PdAu₄In (space group C2/m, No. 12), neutral Au monovacancy (V_Au) (next to 7 Au, 3 In and 2 Pd), 36 atoms per supercell by HSE06 hybrid DFT => density of states N(E) averaged over approximately EF ± 0.4 eV 0.262 states/eV per atom
W₃VS₇Te (space group P3m1, No. 156), neutral Te-on-S antisite defect (Te_S) (site 2 of 7), 36 atoms per supercell by rVV10 => density of states N(E) averaged over approximately EF ± 0.4 eV 0.195 states/eV per atom, spin polarization ratio near the Fermi energy -23.47 %, total spin moment per cell 2.866 μ_B, largest local magnetic moment (spin contribution) 0.730 μ_B
gamma-Nb4N3 (space group I4/mmm), P substituting for N (site 2 of 2), 1 in 15 by GGA-PBEsol => density of states N(E) averaged over approximately EF ± 0.4 eV 0.435 states/eV per atom
Pt2CuZn (space group R-3m), neutral Pt vacancy, 36-atom cell by r2SCAN meta-GGA => density of states N(E) averaged over approximately EF ± 0.4 eV 0.447 states/eV per atom
HfAg8 (space group I4/mmm) by DFT-LDA => density of states N(E) averaged over approximately EF ± 0.4 eV 0.537 states/eV per atom
Hf₂ZrTiN₂ (space group Amm2, No. 38), neutral Hf-on-Zr antisite defect (Hf_Zr), 24 atoms per supercell by GGA-PBEsol => density of states N(E) averaged over approximately EF ± 0.4 eV 0.470 states/eV per atom
AlIn3Ga2Te6 (space group Cm) by r2SCAN meta-GGA => density of states N(E) averaged over approximately EF ± 0.4 eV 0.367 states/eV per atom, enthalpy of mixing ΔH_mix from the C2/m end members In₂GaTe₃ and Al₂GaTe₃ -1.500 meV atom⁻¹
Ru₇Ge₂Si₅ (space group P4/mmm, No. 123), Si-site Al (Al_Si) (site 2 of 3), 20% Al doping by LDA (VWN) => density of states N(E) averaged over approximately EF ± 0.4 eV 0.232 states/eV per atom
Pd₂CuAs (space group Fm3̄m, No. 225), Cu-site Au (Au_Cu), sublattice concentration 1/8 by rVV10 => density of states N(E) averaged over approximately EF ± 0.4 eV 0.450 states/eV per atom
Zr2Cu2P3 (space group P-1), O substituting for P (next to 4 Cu and 3 Zr), 1 in 12 by GGA-PBEsol => density of states N(E) averaged over approximately EF ± 0.4 eV 0.377 states/eV per atom
Ta2WMoS8 (space group P3m1) by r2SCAN+rVV10 (remark: doubtful: the cell's symmetry or starting geometry may have kept it from a lower structure) => density of states N(E) averaged over approximately EF ± 0.4 eV 0.318 states/eV per atom
NbW₃ (space group Fm3̄m, No. 225), neutral Nb monovacancy (V_Nb), 32 atoms per supercell by HISS => density of states N(E) averaged over approximately EF ± 0.4 eV 0.400 states/eV per atom
NaCl-type PuBi, Pu-site Y (Y_Pu), sublattice concentration 1/16 by GGA-PBEsol => density of states N(E) averaged over approximately EF ± 0.4 eV 3.616 states/eV per atom, spin polarization ratio near the Fermi energy 92.56 %, total spin moment per cell 76.22 μ_B, largest local magnetic moment (spin contribution) 4.968 μ_B
Mo₂Ir₅Pt (space group Amm2, No. 38) by GAM => density of states N(E) averaged over approximately EF ± 0.4 eV 0.801 states/eV per atom
Sr9LaPd4In2 (space group C2/m), far pair by r2SCAN meta-GGA => density of states N(E) averaged over approximately EF ± 0.4 eV 0.584 states/eV per atom
VCuGa2 (space group P4/mmm), neutral Cu vacancy, 32-atom cell by GGA-PBEsol => density of states N(E) averaged over approximately EF ± 0.4 eV 0.438 states/eV per atom
TiNiSi₄ (space group C2/m, No. 12), neutral B at an interstitial site (Bᵢ), 36 atoms per supercell by DFT-LDA => density of states N(E) averaged over approximately EF ± 0.4 eV 0.350 states/eV per atom
Ca2Pd4AgSb3 (space group P-4m2), In substituting for Pd (site 1 of 3), 12.5% In by vdW-DF => density of states N(E) averaged over approximately EF ± 0.4 eV 0.474 states/eV per atom
Ca₂Cu₃AlGe₄ (space group P4̄m2, No. 115) by mBEEF => density of states N(E) averaged over approximately EF ± 0.4 eV 0.265 states/eV per atom
In₅Ga₂Sn₄ (space group C2/m, No. 12) by HISS => density of states N(E) averaged over approximately EF ± 0.4 eV 0.402 states/eV per atom
VPd₃ (space group Pm3̄m, No. 221), Pd-site Ni (Ni_Pd), sublattice concentration 1/24 by r2SCAN meta-GGA (remark: doubtful: the cells may be in different spin or electronic states, so their differences needn't come from the stated change) => density of states N(E) averaged over approximately EF ± 0.4 eV 0.929 states/eV per atom, spin polarization ratio near the Fermi energy 65.08 %, largest local magnetic moment (spin contribution) 1.846 μ_B
MnFe₂Al₃ (space group P2/m, No. 10) by MS0 => density of states N(E) averaged over approximately EF ± 0.4 eV 0.481 states/eV per atom, spin polarization ratio near the Fermi energy -34.24 %, largest local magnetic moment (spin contribution) 2.429 μ_B
MoPtNi₂ (space group I4/mmm, No. 139), neutral Ni monovacancy (V_Ni), 32 atoms per supercell by r2SCAN meta-GGA => density of states N(E) averaged over approximately EF ± 0.4 eV 0.803 states/eV per atom
PdNiCuSn (space group I4̄m2, No. 119), Sn-site Bi (Bi_Sn), sublattice concentration 1/8 by HSE06 hybrid DFT => density of states N(E) averaged over approximately EF ± 0.4 eV 0.346 states/eV per atom